First-principles data

bcc W Σ5 (210)[001] symmetrical tilt grain boundary with S impurity, Γ = 1/0.90 atoms/nm² by RPBE (remark: the same calculation in r2SCAN missed its lab check) → minimum segregation energy over all sites, relative to a substitutional site in bulk W (negative if bound) -3.12 eV